Computed values

Task: estimate the HSE06-D3(BJ)//r²SCAN+rVV10 result for the reaction Hf* + F* + HBr(g) → HfBr* + HF(g) at a top Hf atom (originally bonded to 6 F) on glassy HfF4 (1.39 nm² surface cell) (remark: not checked against measurements; one site of one small amorphous model).
Answer: reaction energy of the ligand's uptake 0.06 eV

Q: What does rev-vdW-DF2//r²SCAN+rVV10 give for the reaction Al(C2H5)2* + F* + C2H6(g) → Al(C2H5)3* + HF(g) at a top Al atom (originally bonded to 2 O and 2 F) on amorphous Al2O3 with 7.2 F per nm² (1.11 nm² cell) (remark: not checked against measurements; a state may be metastable; one patch of a glass that a learned potential made; the surface is metastable, as it has a lower form)?
A: The reaction energy of the ligand's uptake is 3.34 eV.

Task: estimate the RPBE//r²SCAN+rVV10 result for the reaction Ga(CH3)2* + F* + CH4(g) → Ga(CH3)3* + HF(g) at the added Ga atom (originally bonded to 6 F) on GaF3(01-12) with one added GaF3 unit (2.01 nm² cell) (remark: not checked against measurements; a state may be metastable).
Answer: reaction energy of the ligand's uptake 1.93 eV

Q: What does ωB97M-V//r²SCAN+rVV10 give for the reaction Al(Me2amd)* + F* + H(Me2amd)(g) → Al(Me2amd)2* + HF(g) (Me2amd = N,N'-dimethylacetamidinate) at a top Al atom (originally bonded to 5 F) on glassy AlF3 (1.39 nm² surface cell) (remark: not checked against measurements; one site of one small amorphous model)?
A: The reaction energy of the ligand's uptake is -0.13 eV.